Computed values

ordered Ga0.75Al0.25P (P-43m), H replacing P, alloy with ordered site occupancies
functional: DD-RSH-CAM
highest stable charge state: 2 e
lower end of the stable charge-state range: -2 e

antimonselite (Sb2Se3), C replacing Se, Wyckoff position 4c, coordinated by 3 Sb at an average distance of 2.87 Å
functional: HSE06
remark: a further charge may be stable
highest stable charge state: 4 e
lower end of the stable charge-state range: -2 e